Compound & Case & Functional & Remark & QTAIM charge of Re at the saddle point of the hop with the smallest migration barrier [e] & Volume of the Bader basin of Re at the easiest hop's saddle [Å3] & Magnetic moment of Re at the saddle point of the lowest-barrier hop [μ_B] & Nearest-neighbor distance of Re at the saddle point of the lowest-barrier hop [Å] \\
\hline
additional rhenium atom in the amorphous Hf$_{41}$Si$_{11}$N$_{48}$ matrix & inserted into the largest voids, then relaxed, average over sites & r2SCAN & a learned potential made the glass & -0.76 & 23.1 & 0.1 & 2.17 \\